Simulation summary

Q: What does PBE give for a substitutional Bi impurity at the W site in a sheet of WTe$_{2}$ (25% Bi-doped, at an in-plane biaxial strain of -0.75%)?
A: The height between the outermost atoms is 4.696 Å, the mean distance from the doped site to its 6 nearest neighbours is 3.096 Å and the change in area per atom is 0.000 %.

Q: What does optB88-vdW give for a substitutional Zr impurity at the Hf site in cubic Hf$_{3}$GeO$_{8}$ (space group No. 215) (8.33% Zr doping)?
A: The calculated widest gap near the Fermi level is 4.058 eV and the calculated gap between filled and empty levels is 4.058 eV.

Task: estimate the PW91 result for the (001) surface plane of rocksalt ScSe (21.6 Å thick film).
Answer: calculated band gap 0.00 eV

Q: What does HSE06@PBE give for a (110)-oriented film of SrF$_{2}$ (~8 Å thick, outermost Sr replaced by Pb)?
A: The calculated smallest direct gap is 6.573 eV.

Task: estimate the MACE-MPA-0 (machine-learned potential) result for the neutral N vacancy in tetragonal WRuN (space group No. 129) (24 atoms per supercell, pure elements as reference).
Answer: defect formation energy 0.71 eV

Q: What does PBEsol+D3 give for the (110) surface plane of cubic Cu$_{4}$OSe (space group No. 215) (6.6 Å thick film)?
A: The ionization potential is 4.90 eV.

Q: What does PBEsol give for the (11$\bar{2}$0) surface plane of trigonal LiNiOS (space group No. 156) (4.5 Å thick film)?
A: The density of states within about 0.2 eV of the Fermi level is 0.671 states/eV per atom.

Q: What does r2SCAN give for a substitutional N impurity at the C site in rhombohedral ZnSiCS (space group No. 160) (sublattice concentration 1/7)?
A: The density of states within about 0.4 eV of the Fermi level is 0.144 states/eV per atom.